Computed values

SrCuMnSe3 (space group P2_1/m) was studied in r²SCAN, where its E_form equals -1.11 eV atom⁻¹.

Rb5AuBi2 (space group R-3m) was studied in r²SCAN+rVV10, where its shortest Au–Bi bond length equals 2.73 Å, its shortest Rb–Bi bond length equals 3.67 Å, its shortest Rb–Au bond length equals 3.70 Å and its shortest Rb–Rb distance equals 3.89 Å.

Sc5NiPd4 (space group P4/mmm) was studied in r²SCAN, where its average volume per atom equals 17.4 Å³ per atom.

Within r²SCAN, NaPt2Se3 (space group P6_3mc) is found to have a hull distance of 0.0 meV/atom, a cohesive energy of the solid of 4.02 eV atom⁻¹, a calculated density of 7.84 g/cm^3 and a formation enthalpy with spin-orbit coupling of -0.658 eV atom⁻¹.

Within r²SCAN, WPd2Pt3 (space group Cmmm) is found to have a W 5d partial density of states at the Fermi level per eV per W atom of 1.00, a Pd 4d partial density of states at the Fermi level per eV per Pd atom of 0.42 and a Pt 5d partial density of states at the Fermi level per eV per Pt atom of 0.41.

PdPtCu6 (space group P4/mmm) was studied in r²SCAN, where its C11 equals 222 GPa, its C12 equals 159 GPa, its C13 equals 158 GPa, its C33 equals 221 GPa, its C44 equals 84.9 GPa and its C66 equals 86.5 GPa.

Within r²SCAN+U, PaPu6O12 (space group R-3) is found to have a m(Pa) of 0.06 μ_B.

ZnTeO4 (space group C2/c) was studied in r²SCAN, where its shortest Te–O bond length equals 1.88 Å and its shortest Zn–O bond length equals 1.94 Å.

CuIn3Sb2Te2 (space group P-4m2) was studied in r²SCAN+rVV10, where its band-gap shift per unit pressure equals 87.3 meV/GPa, its calculated change in band gap per unit volumetric strain equals -4.23 eV, its calculated V(∂Eg^dir/∂V) equals -4.23 eV and its incompressibility K equals 48.4 GPa.

Within r²SCAN+rVV10 shifted to the HSE06 gap, Tl3Re2OCl10 (space group I4/mmm) is found to have an ordinary refractive index at 589 nm of 2.22 and a real part of the refractive index for E ∥ c at 589 nm of 2.90.

Within r²SCAN, La7Rh2Ge2 (space group Imm2) is found to have a La 5d partial density of states at the Fermi level per eV per La atom of 0.88, a La 4f partial density of states at the Fermi level per eV per La atom of 0.085, a Rh 4d partial density of states at the Fermi level per eV per Rh atom of 0.25, a Ge 4s partial density of states at the Fermi level per eV per Ge atom of 0.013 and a Ge 4p partial density of states at the Fermi level per eV per Ge atom of 0.17.

Within r²SCAN, CuMg(SeO4)2 (space group P21/c) is found to have a me* (DOS) of 12 m_0, a conduction band effective density of states Nc at 300 K of 9.9e+20 cm^-3, a ΔE to next CB (same spin) of 1.94 eV, an effective hole mass of 5.5 m_0, a valence-band density-of-states effective mass of 4.8 m_0 and a valence band effective density of states Nv at 300 K of 2.6e+20 cm^-3.

C14H10MnN6O4 (space group Cc) was studied in r²SCAN + spin-orbit coupling, where its magnetic anisotropy constant K equals 0.0030 MJ/m³ and its anisotropy energy E_ani equals 0.0075 meV per magnetic atom.

Rb2UNpSe6 (space group Fm-3m) was studied in HSE, where its calculated energy gap equals 0.70 eV.

Within r²SCAN, La12ScAl3 (space group P4/mmm) is found to have a colour parameter L* of 87, an a* value of -1, a colour coordinate b* of 1 and a C* (CIELAB color) of 1.

Mg6AlSn (space group Amm2) was studied in r²SCAN, where its calculated energy gap equals 0.00 eV.

CuFe(NO)(CN)5 (space group I4mm) was studied in r²SCAN, where its average QTAIM charge of Cu equals 1.31 e, its average QTAIM charge of Fe equals 1.22 e, its average QTAIM charge of C equals 0.90 e, its average QTAIM charge of O equals -0.33 e and its average QTAIM charge of N equals -1.12 e.

Sc4TaRh5 (space group P4/mmm) was studied in r²SCAN, where its shortest Ta–Rh bond length equals 2.72 Å and its shortest Sc–Rh bond length equals 2.76 Å.

FeAl3Si2 (space group I4cm) was studied in r²SCAN, where its shortest Fe–Al bond length equals 2.30 Å and its shortest Fe–Si bond length equals 2.49 Å.

Sc6MnBi2 (space group P-62m) was studied in r²SCAN, where its electron occupation of the 3d subshell per scandium atom equals 1.9, its Sc 3d-band center vs. EF (occupied states) equals -1.56 eV, its electron occupation of the 3d subshell per manganese atom equals 5.6, its Mn 3d-band center vs. EF (occupied states) equals -2.95 eV, its electron occupation of the 6s subshell per bismuth atom equals 1.7 and its Bi 6s-band center vs. EF (occupied states) equals -11.74 eV.

BaGe(SO4)2 (space group R-3m) was studied in r²SCAN, where its band-gap shift per unit pressure equals 24.2 meV/GPa, its calculated change in band gap per unit volumetric strain equals -1.49 eV, its calculated V(∂Eg^dir/∂V) equals -1.16 eV and its incompressibility K equals 61.6 GPa.

CsKAgF6 (space group C2) was studied in r²SCAN, where its saturation magnetization equals 0.057 T.

KBiHgF6 (space group P-31c) was studied in r²SCAN, where its me* (DOS) equals 13 m_0, its conduction band effective density of states Nc at 300 K equals 1.1e+21 cm^-3, its CB1–CB2 separation equals 0.00 eV, its effective hole mass equals 8.9 m_0, its valence-band density-of-states effective mass equals 19 m_0 and its valence band effective density of states Nv at 300 K equals 2.2e+21 cm^-3.

Within r²SCAN+rVV10, In3SbTe6 (space group P2_1/m) is found to have a mh* along b of 0.32 m_0, a hole effective mass at 14° from the normal to the bc plane of 0.46 m_0 and a hole effective mass mh* at 14° from [001] of 1.6 m_0.